amorphous HfO2 with 6.7×10¹⁴ OH/cm², butanoic acid adsorbed, simulation cell cross-section 1.19 nm² / r2SCAN+rVV10 (remark: one patch of a glass that a learned potential made) / shortest O–Hf distance between the molecule and the surface (O in the molecule, Hf in the surface): 2.34 angstrom / shortest H–O distance between the molecule and the surface (H in the molecule, O in the surface): 1.56 angstrom / max. Δd/d0 of the molecule's O-H bonds on adsorption: 6 % / net Bader charge on the adsorbed molecule: -0.04 e